Computed values

## B1 SiC
revPBE results
remark: doubtful: it includes the strain energy of another functional's geometry
energy relative to the R3m phase: 757.3 meV/atom